According to r²SCAN+rVV10 + transition-state theory with a kT/h prefactor, an O vacancy near the interface of amorphous SiO2 on amorphous InGaZnO4 (model 2) (0.5 Å into the amorphous InGaZnO4 from interface 2, total charge 0, reaction: the O vacancy + H2 → 2 H on its cations) (remark: one path at one site in one model; not checked against measurements) has a log10 of the zero-point-corrected forward rate per second (at 125 °C) of -1.4, a log10 of the zero-point-corrected forward rate per second (at 400 °C) of 4.6, a log10 of the zero-point-corrected reverse rate per second (at 125 °C) of -13.6 and a log10 of the zero-point-corrected reverse rate per second (at 400 °C) of -2.5. According to PBEsol ΔSCF on r²SCAN+rVV10 geometries, a C atom (in a molecule with no bond to the surface; bonded to 3 H and N; one of 4 alike) of intact adsorbed W(NtBu)2(NMe2)2 on α-cristobalite SiO$_{2}$(101) with OSiMe3 and OH coverages of 2.4 and 2.4 nm⁻² (surface coverage 0.61 nm⁻²) (remark: its lab check passed, but had no case like this; one of several forms of this termination) has a core-level C 1s binding energy (from the vacuum level of the adsorbate-free surface, calibrated to one measured line) of 289.89 eV. According to r²SCAN+rVV10 on rev-vdW-DF2 geometries, an ordered monolayer of the sulfonic acid C4H10O3S (R-SO3H → RSO3* + H*, R = butyl, H* on a surface anion) on pristine (110) surface of rutile TiO$_{2}$ (areal density 5.23 nm⁻², 2-molecule supercell) (remark: this kind of calculation missed its lab check; sensitive to the slab's thickness; such changes were mostly too negative; not every molecule is bonded to the surface; protons moved, so the layer isn't quite the equation's product) has a change in work function on coating (the step in the vacuum level, with no band bending) of -1.28 eV. According to DD-PBE0 on HSE06 geometries, a fluorine–zirconium defect pair (F$_{\mathrm{O}}$–Zr$_{\mathrm{Hf}}$) in monoclinic hafnium dioxide (P2$_{1}$/c, No. 14) (charge 0, spin 1/2, on the O site with 3 Hf at a mean 2.08 Å, about C1 symmetry, nucleus: Hf with 7 O at 2.05 to 2.25 Å, 3.36 Å from the atom with the most spin) has a net spin on the atom (in its Voronoi cell) of 0.022 electrons. According to r²SCAN+rVV10, the removal of one surface atom as GaBr3(g) on GaN(10$\bar{1}$0), bare before modification, with each of 4.1 N per nm² replaced by 3 Br (0.99 nm² supercell) (remark: not checked against measurements; a rebuilt layer, which a real surface needn't reach; an upper bound) has a removal energy (at the easiest site found, with any ligands taken from the surface) of 1.06 eV. At the HSE06 hybrid DFT level, an interstitial nickel atom (Ni$_{\mathrm{i}}$) in cubic yttrium(III) oxide (remark: a lower state may be missing; less sure for a partly filled d or f shell; a charge may not be stable; the carriers may be the host's own; the host's gap may be too narrow; this method missed its lab check) shows a transition level above valence band (+3/+2) of 0.28 eV, a transition level below conduction band (+3/+2) of 5.37 eV, a transition level above valence band (-1/-2) of 5.57 eV and a transition level below conduction band (-1/-2) of 0.08 eV. At the r²SCAN with semicore states level, an O atom (bonded to 4 Zn at 1.87 to 2.16 Å) in amorphous Ga-Zn-O with Ga:Zn = 1:5 (pristine, quenched model 5) (remark: such values missed their lab check; a learned potential made the glass) shows a quadrupole coupling C_Q of ¹⁷O of 2.50 MHz. At the HSE06 hybrid DFT level, an O vacancy with added 2 F near the interface of Al2O3 on GaN(0001) (1.1 Å into the amorphous Al2O3 from interface 2, the N face, (000-1), of GaN against Al2O3) (remark: one site in one model) shows a net spin moment (charge state 0) of 0.00 μB. At the RPBE ΔSCF on r²SCAN+rVV10 geometries level, a surface Al atom (bonded to 9 Al, and to Ni of the adsorbate; 0.1 Å above the adsorbate-free surface's top heavy atom; one of 3 alike) beside the adsorbed product of the step Ni(CO)4 → Ni(CO)3* + CO* on bare Al(111) (coverage 0.91 per nm²) (remark: its lab check passed, but had no case like this; the product may have lower forms) shows a core-level Al 2p3/2 binding energy (from the Fermi level, calibrated to one measured line) of 72.84 eV and a core-level Al 2p3/2 binding-energy shift (relative to the substrate's own line) of 0.20 eV. According to a mean-field microkinetic model on optB88-vdW//rev-vdW-DF2 (worse than guessing on published processes), thermal Ru ALD (Ru(dmpd)2 + NH$_{3}$) on Ru(10$\bar{1}$1) (doses: 10 Pa for 2 s then 100 Pa for 10 s, with 5 s purges, dmpd: 2,4-dimethylpentadienyl) (remark: this model missed its lab check; the model has no sink for the precursor's carbon, so any that stays limits growth; self-limited growth, with solid C favoured) has a net Ru growth per cycle (300 °C) of 0.24 atoms/nm². According to r²SCAN+rVV10, the band of the symmetric N-C stretch of CH3 bonded to N (one mode per cell) at the reacting site before the step NMe2* → NMe* + CH3* (earlier: NMe2 is adsorbed alone) on bare Mo(110) (1.1 nm² cell) (remark: such values missed their lab check in r2SCAN+rVV10) has a harmonic wavenumber of 915 cm-1 and a harmonic wavenumber with D in place of H of 789 cm-1. At the r²SCAN with semicore states level, a Ga atom (bonded to 4 O at 1.82 to 1.88 Å) (the 2nd highest in coupling of 3 such) in amorphous Ga-Zn-O with Ga:Zn = 1:1 (pristine, quenched model 4) (remark: such values missed their lab check; a learned potential made the glass) shows a quadrupole coupling C_Q of ⁷¹Ga of 11.6 MHz. According to BEEF-vdW on rev-vdW-DF2 geometries, an ordered monolayer of the alkyne C20H38 (Si-H* + R-C≡CH → Si-CH=CHR*, R = octadecyl) on H-terminated Si(110) (one H per surface Si atom) (areal density 3.19 nm⁻², 2-molecule supercell) (remark: this kind of calculation missed its lab check; such changes were mostly too negative) has a change in work function on coating (the step in the vacuum level, with no band bending) of -0.74 eV. According to PBE0-D3(BJ)/SMD//B3LYP-D4, the aqueous HF plus H$_{3}$O⁺ etching step breaking the Si-O bond of Si(OH)$_{3}$-OSi(CH$_{3}$)$_{3}$ (silylated oxide or low-k film cluster model) (associative mechanism, not the lowest pathway located, 3 additional explicit waters, preformed etchant complex at 1 mol/L) (remark: this method missed its lab check) has a Gibbs energy barrier at 25 °C (largest rise from the reactants or any minimum reached first) of 77.4 kJ/mol. At the r²SCAN on HSE06 geometries level, a magnesium–yttrium defect pair (Mg$_{\mathrm{Al}}$–Y$_{\mathrm{Al}}$) in corundum (aluminium oxide) (charge +2, spin 3/2, about C1 symmetry, nucleus: Y with 8 O at 2.07 to 3.00 Å, part of the defect, 3.05 Å from the atom with the most spin) (remark: the isotropic part lacks core polarization) shows an isotropic ⁸⁹Y hyperfine coupling a of -7.38 MHz and an axial ⁸⁹Y hyperfine coupling b (A∥ = a + 2b) of -1.50 MHz. According to r²SCAN on HSE06 geometries, Ta on Al's site in wurtzite AlN (P63mc) (charge +1, spin 1/2, about Cs symmetry, nucleus: Al with 4 N at 1.86 to 1.93 Å, 2.99 Å from the atom with the most spin, mean of 2 alike) (remark: the isotropic part lacks core polarization) has an isotropic ²⁷Al hyperfine coupling a of 7.88 MHz and an axial ²⁷Al hyperfine coupling b (A∥ = a + 2b) of 0.41 MHz. According to harmonic transition-state theory on rev-vdW-DF2, CHCHC* dissociating to CHC* + CH* on Al/Cu-terminated θ-CuAl$_{2}$ (101) (remark: this method missed its lab check on barriers) has a log10 of the forward rate constant in s⁻¹ (200 °C) of -2.2, a log10 of the forward rate constant in s⁻¹ (300 °C) of 0.5, a log10 of the forward rate constant in s⁻¹ (400 °C) of 2.4 and a log10 of the backward rate constant in s⁻¹ (300 °C, per site at unit coverages) of 8.2. At the rev-vdW-DF2 level, the reaction H2O* + Cl* → HCl* + OH* on Al-terminated D023-ZrAl3(110) (remark: not checked against measurements) shows a reaction energy (each species adsorbed separately) of 0.48 eV. According to r²SCAN+rVV10, Ti_4 cluster adsorbed on bare tetragonal W$_{2}$N(001) adopting the β-Mo$_{2}$N structure (lowest-energy isomer identified, without surface reaction) (remark: this method missed its lab check; the intact adatom is only metastable; rests on an intact structure that is metastable against reacting with the surface; the slab's magnetism may be an artefact; the surface is metastable, as it has a lower form) has a binding energy per atom against isolated adatoms (positive if bound) of 0.43 eV. At the ωB97X-D3(BJ) level, the product complex for the gas-phase ligand-exchange reaction TiHCl$_{3}$ + SiH$_{4}$ → TiH$_{2}$Cl$_{2}$ + SiH$_{3}$Cl (singlet spin state) shows an entropy at 298 K and 1 bar relative to the separated reactants of -123.1 J/(mol K) and a total Hirshfeld charge on the first reactant's atoms of -0.11 e. According to LAK on r²SCAN geometries, an O atom (bonded to 1 In and 3 Zn; 2.84 Å from the defect) at interstitial H (charge -1; as H on metal; nearest metals Zn at 1.6 Å, Zn at 1.7 Å, Zn at 3.2 Å, Zn at 3.2 Å and Zn at 3.2 Å) in amorphous In-Zn-O with In:Zn = 1:2 (remark: such values missed their lab check; a learned potential made the glass; usually not the lowest form at this charge) has a quadrupole coupling C_Q of ¹⁷O of -2.13 MHz. According to r²SCAN on r²SCAN+rVV10 geometries, a C atom (in C2H7NSi; bonded to 3 H and N; one of 2 alike) of reacted SiH3(NMe2) (split into C2H7NSi (on Ir and O), H (on Ir) and OH (with O from the slab, with no bond to the surface)) on Ir(111), with a quarter layer of O in fcc hollows (2×2) (coverage 0.98 per nm²) (remark: other products may be lower) has a Bader charge of C (ground state) of 0.24 e, a Bader charge of C (with the core hole, counting its charge) of -0.81 e and an adsorbate's gain of Bader electrons with the core hole (which overstates the charge transfer) of 0.46. According to r2SCAN meta-GGA, Ca-substituted GaAs (F-43m, Ga-site dopant fraction 6.25%, dopant concentration 1.4×10²¹ cm⁻³) (periodic charge-neutral doping, pristine r2SCAN lattice constants) (remark: the same calculation in HSE06 missed its lab check) has a change from spin-orbit coupling in the optical effective mass (undoped host with as many holes in rigid bands) of 17 %. At the transition-state theory on ωB97M-V//r²SCAN+rVV10 level, the reaction SiH3CH3(g) + H* → SiH2CH3* + H2(g) (exchange with a surface group; the two bonds swap partners) at a surface Ge atom on H-terminated Ge(111) (1.25 nm² supercell) (remark: not checked against measurements) shows a log10 of the rate of crossing the barrier in s⁻¹ (from the gas at 1 Torr, per free site, 300 °C) of -18.5, a log10 of the rate of crossing the barrier in s⁻¹ (from the gas at 1 Torr, per free site, 400 °C) of -15.3, a log10 of the rate of crossing the barrier in s⁻¹ (from the gas at 1 Torr, per free site, 500 °C) of -13.0, a log10 of the rate constant of crossing the barrier in s⁻¹ (from the adsorbed state, 300 °C) of -10.5, a log10 of the rate constant of crossing the barrier in s⁻¹ (from the adsorbed state, 400 °C) of -7.2 and a log10 of the rate constant of crossing the barrier in s⁻¹ (from the adsorbed state, 500 °C) of -4.7. According to HSE06 on r²SCAN geometries, a Zn atom (neighbours O at 1.93, 2.01 and 2.02 Å; H at 1.65 Å; nearest metal Zn at 2.98 Å; 1.65 Å from the defect) at an O vacancy with one H 4.0 Å away (charge +1; as H on metal; the missing O was bonded to 1 In and 2 Zn; the metals nearest to the vacant site are Zn at 1.8 Å, In at 2.2 Å, Zn at 2.3 Å, In at 2.8 Å and Ga at 3.1 Å) in amorphous InGaZnO4 (cooled at 270 K/ps) (remark: such values missed their lab check; a learned potential made the glass; includes a lasting rearrangement of the glass) has a quadrupole coupling C_Q of ⁶⁷Zn of -14.0 MHz and a field-gradient asymmetry η of 0.71. At the HSE06 on r²SCAN geometries (VASP) level, Zn on B's site at the coherent twin boundary on (111) in BAs (F-43m) (a rotation twin, charge -1, relative to its site in the bulk on the polar fault's lower-energy side) (remark: not checked against measurements; uncertain by about 0.005 eV from the potential step across the fault) shows a site energy (1.1 Å from the fault's middle towards the anion face, in hexagonal stacking) of -0.089 eV and a site energy (1.7 Å from the fault's middle towards the cation face, in cubic stacking) of -0.068 eV. At the DFT (PBEsol) level, Al transport along the coincidence interface of Ru(0001) with TiN(111), N-terminated (lattices matched 16:13 by surface cells, in-plane rotation 13.9°, TiN lattice strained to fit by 0.3% and 0.3%) (remark: the same calculation in r2SCAN missed its lab check; an idealized interface) shows a segregation energy from its most stable site in bulk Ru (negative if bound) of -1.00 eV. At the DD-RSH-CAM level, a silicon-on-tellurium substitution (Si$_{\mathrm{Te}}$) in ordered Mg$_{0.75}$Cd$_{0.25}$Te (P$\bar{4}$3m, No. 215) (alloy with an ordered atomic arrangement) shows a distance from the Si atom to its nearest neighbour, Cd (charge -1) of 2.54 Å, a displacement of the Si atom from the lattice site (charge -1) of 0.17 Å, a distance from the Si atom to its nearest neighbour, Mg (charge -2) of 2.50 Å and a displacement of the Si atom from the lattice site (charge -2) of 0.18 Å. At the PBEsol (partly with r²SCAN force constants) + T-matrix and Boltzmann transport level, a tin-on-antimony substitution (Sn$_{\mathrm{Sb}}$) in GaSb (gallium antimonide) (net charge -1 per defect, number density 1 x 10^20/cm^3, scattering by free charge carriers excluded) (remark: the same calculation in r2SCAN missed its lab check on dopants that give free carriers; the host's gap nearly or wholly closes in this functional) shows a lattice thermal conductivity at 300 K (with only the defect's mass change) of 29.9 W/(m K). According to r²SCAN on r²SCAN+rVV10 geometries, a free-standing (11-20) film of 10 cation layers cut from α (corundum, R-3c) Ga2O3 (indexed on a 5.0 × 5.0 × 13.4 Å cell, bare) (remark: not checked against measurements) has a surface energy (mean of both faces) of 1.6 J/m², an energy relative to the bulk β (C2/m) phase of 225.2 meV per cation, an energy of the crystal that it was cut from relative to the bulk β (C2/m) phase of 28.6 meV per cation and a magnitude of the difference between its faces' vacuum levels of 0.00 eV. At the r²SCAN+rVV10 with HSE06 band edges level, Ir on Al's site in Al4Sb3As (P-43m) (an ordered alloy) (remark: spin-orbit coupling matters here, and is left out; less sure for a partly filled d or f shell; a lower state may be missing) shows a transition level above valence band (+1/0) of 0.53 eV, a transition level below conduction band (+1/0) of 0.90 eV, a transition level above valence band (0/-1) of 1.16 eV and a transition level below conduction band (0/-1) of 0.26 eV. At the r²SCAN+rVV10 level, an isolated slab with 6 metal-atom layers built from bulk P42/nmc Hf$_{0.5}$Zr$_{0.5}$O$_{2}$ in the (101) orientation (indexed on a 3.6 × 3.6 × 5.2 Å cell, Hf and Zr in alternate planes, with 2 H2O taken up on each face, doped with 1 Si for Hf per 45 Å² cell, dopants in the middle layers) (remark: not checked against measurements; sensitive to the arrangement of H; its sign can depend on which middle layer the dopants took) shows a change on doping in the vacuum-level step (face with the higher vacuum level before doping minus face with the lower vacuum level before doping) of -0.08 eV.